{"compound": "TiBrClF", "space_group": "P42mc, tetragonal", "method": "r²SCAN+rVV10", "remark": "the magnetic order is undecided", "maximum magnetic moment on an individual atom [μB]": 0.67, "magnetisation μ0M [T]": 0.13, "min(E_non-FM) − EFM [meV per magnetic atom]": 0.1}
{"compound": "BaPdSe", "space_group": "P63/mmc, hexagonal", "method": "PBE", "crystal density [g cm⁻³]": 6.83, "energy of cohesion [eV/atom]": 4.00, "DOS at the Fermi level [per eV per atom]": 0.02}